First-principles data

ωB97M-V//ωB97X-D3(BJ) run on the gas-phase protolysis Pt(CH3)(OH)(CO)2 + H2O → Pt(OH)2(CO)2 + CH4 finished: Eckart tunneling factor at the highest transition state (100 °C) = 11, Eckart tunneling factor at the highest transition state (200 °C) = 3.4, Eckart tunneling factor at the highest transition state (300 °C) = 2.2, Eckart tunneling factor at the highest transition state (400 °C) = 1.7
ωB97M-V//ωB97X-D3(BJ) run on the gas-phase ligand exchange Ti(CH3)Cl3 + SiH2Cl2 → TiHCl3 + SiHCl2CH3 finished: Eckart tunneling factor at the highest transition state (100 °C) = 1, Eckart tunneling factor at the highest transition state (200 °C) = 1, Eckart tunneling factor at the highest transition state (300 °C) = 1, Eckart tunneling factor at the highest transition state (400 °C) = 1
ωB97M-V//ωB97X-D3(BJ) run on gas-phase ligand exchange between ReF6 and Al(CH3)2Cl to form ReClF5 and Al(CH3)2F finished: Eckart tunneling factor at the highest transition state (100 °C) = 1, Eckart tunneling factor at the highest transition state (200 °C) = 1, Eckart tunneling factor at the highest transition state (300 °C) = 1, Eckart tunneling factor at the highest transition state (400 °C) = 1
ωB97M-V//ωB97X-D3(BJ) run on gas-phase ligand exchange between MoO2I2 and Al(C2H5)3 to form MoO2(C2H5)I and Al(C2H5)2I finished: Eckart tunneling factor at the highest transition state (100 °C) = 1, Eckart tunneling factor at the highest transition state (200 °C) = 1, Eckart tunneling factor at the highest transition state (300 °C) = 1, Eckart tunneling factor at the highest transition state (400 °C) = 1
ωB97M-V//ωB97X-D3(BJ) run on gas-phase reaction WOF4 + CH3CH2OH → WO(CH3CH2O)F3 + HF finished: Eckart tunneling factor at the highest transition state (100 °C) = 1, Eckart tunneling factor at the highest transition state (200 °C) = 1, Eckart tunneling factor at the highest transition state (300 °C) = 1, Eckart tunneling factor at the highest transition state (400 °C) = 1